First-principles data

orthorhombic Ba6NaCd2In3 in #71 by HSE06 hybrid DFT (remark: doubtful: it includes the strain energy of another functional's geometry) -> mixing energy relative to Ba2CdIn and Ba2NaIn in the Fm-3m structure -5.894 meV per atom